| Formula | Symmetry | Method | E_f [eV per atom] |
|---|---|---|---|
| Ga2Te3Se2 | C2/m, No. 12 | PET-OMAD-S+D3(BJ) (machine-learned potential) | -0.3 |